First-principles data

| compound | space group | case | functional | remark | average electron effective mass [m_0] |
|---|---|---|---|---|---|
| CsAlAsH | P3m1 | +1.6% biaxial strain in the (0001) plane | SCAN | - | 0.19 |
| orthorhombic Ba2SrCaP2O | Cmcm, No. 63 | - | AM05 | - | 0.20 |
| monoclinic Ag2CdSiSSe3 | Cm, No. 8 | - | GAM | - | 0.12 |
| tetragonal SnCl2F | I4/mmm, No. 139 | under an applied pressure of 6 GPa | DFT-PBEsol | doubtful: the gap is so narrow that the bands may be inverted | 0.21 |
| orthorhombic P4N6O | Pnnm, No. 58 | - | DFT-PBEsol | - | 0.62 |
| SrPtF6 | Fm-3m | +4.5% biaxial strain in the (001) plane | hybrid DFT (HSE06) | doubtful | 1.65 |
| triclinic C22H8S6 | P-1, No. 2 | under an applied pressure of 1 GPa | r²SCAN+rVV10 | doubtful | 7.80 |
| rhombohedral KLuS2 | R-3m, No. 166 | - | PBEsol+D3 | - | 0.48 |